Calculated properties

## CdPbSSe [R3m, #160]
GGA-PBE results
volume: 25.1 Å³/atom

## CdHg₂S₄Zn [Amm2, #38], biaxial ε∥ = +1.5%, (100) plane
GGA-PBEsol results
energy relative to the unstrained cell: 3.073 meV/atom
mean in-plane stress, positive in tension: 1.484 GPa

## GaInO₃ [Cm, #8], under uniaxial strain of +2% in the [010] direction
GGA-PBEsol results
lattice constant a: 12.12 Å
lattice constant b: 3.240 Å
lattice constant c: 6.401 Å
density: 6.399 g/cm³
mean distance to the nearest neighbour: 1.958 Å
shortest distance from Ga to its first shell of neighbours: 1.885 Å

## ordered Mg₀.₃₇₅Zn₀.₆₂₅O [Pm, #6]
GGA-PBEsol results
hole mass (harmonic mean over directions): 0.799 m_e